With DFT-r2SCAN, we obtain for ordered Li₄OBr₀.₅Cl₁.₅ (Amm2) an enthalpy of mixing ΔH_mix from the I4/mmm end members Li₄OBr₂ and Li₄OCl₂ of 3.718 meV/atom.
With CAM-B3LYP, we obtain for ordered Li₄OBr₁.₅Cl₀.₅ (Amm2) (remark: doubtful: it includes the strain energy of another functional's geometry) an enthalpy of mixing ΔH_mix from the I4/mmm end members Li₄OBr₂ and Li₄OCl₂ of 3.021 meV/atom.